First-principles data

BaAgSb (barium silver antimonide) (I41md), 121Sb Mössbauer spectrum by r2SCAN+rVV10 → isomer shift against InSb (Sb) 1.45 mm/s, quadrupole coupling (Sb) 7.24 mm/s, field gradient Vzz (Sb) -16.5 ×10²¹ V/m², field gradient's asymmetry (Sb) 0.12
RbMnSbSe3 (Cmc21), 121Sb Mössbauer spectrum by r2SCAN+rVV10 → isomer shift against InSb (Sb) -7.45 mm/s, quadrupole coupling (Sb) 1.54 mm/s, field gradient Vzz (Sb) -3.50 ×10²¹ V/m², field gradient's asymmetry (Sb) 0.37
Ba2GaBiSb (Pmmn), 121Sb Mössbauer spectrum by r2SCAN+rVV10 → isomer shift against InSb (Sb) 0.80 mm/s, quadrupole coupling (Sb) -9.21 mm/s, field gradient Vzz (Sb) 21.0 ×10²¹ V/m², field gradient's asymmetry (Sb) 0.54
MnPtSbO6 (C2/c), 121Sb Mössbauer spectrum by r2SCAN → isomer shift against InSb (Sb) 6.72 mm/s, quadrupole coupling (Sb) -3.36 mm/s, field gradient Vzz (Sb) 7.65 ×10²¹ V/m², field gradient's asymmetry (Sb) 0.46
Ba4AgSb3O12 (Im-3m), 121Sb Mössbauer spectrum by r2SCAN → isomer shift against InSb (Sb) 6.08 mm/s, quadrupole coupling (Sb) 13.60 mm/s, field gradient Vzz (Sb) -31.0 ×10²¹ V/m², field gradient's asymmetry (Sb) 0.00
Pd4Cu3Sb (palladium copper antimonide) (Pmma), 121Sb Mössbauer spectrum by r2SCAN → isomer shift against InSb (Sb) 2.13 mm/s, quadrupole coupling (Sb) 3.67 mm/s, field gradient Vzz (Sb) -8.37 ×10²¹ V/m², field gradient's asymmetry (Sb) 0.70
BaNiSb (P213), 121Sb Mössbauer spectrum by r2SCAN+rVV10 → isomer shift against InSb (Sb) 1.59 mm/s, quadrupole coupling (Sb) -1.56 mm/s, field gradient Vzz (Sb) 3.55 ×10²¹ V/m², field gradient's asymmetry (Sb) 0.00
Au3Sb (gold antimonide) (Pmmn), 121Sb Mössbauer spectrum by r2SCAN → isomer shift against InSb (Sb) -2.91 mm/s, quadrupole coupling (Sb) 3.46 mm/s, field gradient Vzz (Sb) -7.90 ×10²¹ V/m², field gradient's asymmetry (Sb) 0.30
CuSbTe (P213), 121Sb Mössbauer spectrum by r2SCAN → isomer shift against InSb (Sb) -3.08 mm/s, quadrupole coupling (Sb) -8.60 mm/s, field gradient Vzz (Sb) 19.6 ×10²¹ V/m², field gradient's asymmetry (Sb) 0.00
Au5InSb (gold indium antimonide) (P4/mmm), 121Sb Mössbauer spectrum by r2SCAN → isomer shift against InSb (Sb) -2.14 mm/s, quadrupole coupling (Sb) -3.80 mm/s, field gradient Vzz (Sb) 8.66 ×10²¹ V/m², field gradient's asymmetry (Sb) 0.00
Au8In2Sb (gold indium antimonide) (P-1), 121Sb Mössbauer spectrum by r2SCAN → isomer shift against InSb (Sb) -2.09 mm/s, quadrupole coupling (Sb) 4.29 mm/s, field gradient Vzz (Sb) -9.79 ×10²¹ V/m², field gradient's asymmetry (Sb) 0.59